Computed values

PW91 run on ordered Hf0.5Zr0.5N (010) surface (space group C2/m), thickness t = 6.5 Å (remark: doubtful: it includes the strain energy of another functional's geometry) finished: surface energy per unit area = 2.81 J/m²
r2SCAN run on molybdenum (001) surface (space group Im-3m), thickness t = 9.4 Å finished: surface energy per unit area = 3.44 J/m²; vs experiment: Mo (Im-3m): mean surface energy = 1.96 J/m² (at melting point)
MS2 run on FeTeS (space group Pmn21), (100) surface, 9.0 Å film (remark: doubtful: it includes the strain energy of another functional's geometry) finished: surface energy per unit area = 1.32 J/m²
PBE run on Cu2MoTi (010) surface (space group Pmn2_1), thickness t = 9.6 Å finished: surface energy per unit area = 1.28 J/m²
PBE run on copper diselenide (001) surface (space group Pa-3), thickness t = 9.0 Å (remark: doubtful: it includes the strain energy of another functional's geometry) finished: surface energy per unit area = 0.11 J/m²
PBEsol run on AlLa2O6Sc (11-20) surface (space group R-3), thickness t = 11.1 Å finished: surface energy per unit area = 1.17 J/m²
PBE+D3(BJ) run on CGeSi2 (11-20) surface (space group R3m), thickness t = 10.0 Å (remark: doubtful: it includes the strain energy of another functional's geometry) finished: surface energy per unit area = 0.67 J/m²
PBE run on ordered Mg0.5Cd0.25Zn0.25O (010) surface (space group Amm2), thickness t = 16.0 Å finished: surface energy per unit area = 0.88 J/m²
PET-MAD-S 1.6 (machine-learned potential) run on InGaN2 (space group Pmc21), (010) surface, 5.8 Å film finished: surface energy per unit area = 1.47 J/m²
LDA run on CaPd2Ge2 (space group I4/mmm), (100) surface, 4.4 Å film (remark: doubtful: it includes the strain energy of another functional's geometry) finished: surface energy per unit area = 1.16 J/m²
PBEsol run on Ag2As2Ba (100) surface (space group I4/mmm), thickness t = 9.0 Å finished: surface energy per unit area = 0.75 J/m²
PBE+D4 run on GaAlN2 (space group R3m), (11-20) surface, 9.4 Å film (remark: doubtful: it includes the strain energy of another functional's geometry) finished: surface energy per unit area = 2.48 J/m²
r2SCAN run on PdAu (space group R-3m), (11-20) surface, 9.9 Å film (remark: doubtful: it includes the strain energy of another functional's geometry) finished: surface energy per unit area = 1.44 J/m²
PBEsol run on PbSeSnTe (11-20) surface (space group R3m), thickness t = 6.7 Å (remark: doubtful: it includes the strain energy of another functional's geometry) finished: surface energy per unit area = 0.43 J/m²
MACE-MPA-0 (machine-learned potential) run on TiCoSi (space group Pnma), (001) surface, 13.8 Å film finished: surface energy per unit area = 2.78 J/m²
PBEsol run on AgAl (11-20) surface (space group R-3m), thickness t = 13.3 Å (remark: doubtful: it includes the strain energy of another functional's geometry) finished: surface energy per unit area = 1.05 J/m²
PBEsol run on ordered Zr0.5Ti0.5N (11-20) surface (space group P-6m2), thickness t = 4.6 Å finished: surface energy per unit area = 2.77 J/m²
MACE-MPA-0 (machine-learned potential) run on wurtzite-derived zinc silicon nitride (010) surface, thickness t = 12.5 Å finished: surface energy per unit area = 2.05 J/m²
PBE+D3(BJ) run on rock-salt AlAs (space group Fm-3m), (001) surface, 13.1 Å film (remark: doubtful: it includes the strain energy of another functional's geometry) finished: surface energy per unit area = 0.75 J/m²
PBEsol+U run on CdZnSe2 (space group Pmc21), (010) surface, 14.4 Å film (remark: doubtful: it includes the strain energy of another functional's geometry) finished: surface energy per unit area = 0.35 J/m²
PBE run on LaRu3SbSi (11-20) surface (space group P-6m2), thickness t = 5.7 Å (remark: doubtful: it includes the strain energy of another functional's geometry) finished: surface energy per unit area = 1.26 J/m²
PBE run on Al2NiRh (110) surface (space group P4/mmm), thickness t = 8.4 Å finished: surface energy per unit area = 1.60 J/m²
LDA run on AlSnN2Br (space group I-4m2), (100) surface, 5.5 Å film (remark: doubtful: it includes the strain energy of another functional's geometry) finished: surface energy per unit area = 1.14 J/m²
PBEsol run on LaNbO8Si2 (100) surface (space group I-4m2), thickness t = 10.3 Å finished: surface energy per unit area = 0.44 J/m²